DFT results

When rhombohedral InGaSSe [#160] (under biaxial strain of -3% in the (0001) plane) is calculated with PET-OMat-S+D3(BJ) (machine-learned potential), the energy relative to the unstrained cell is 15.13 meV/atom and the mean in-plane stress, positive in tension is -3.383 GPa.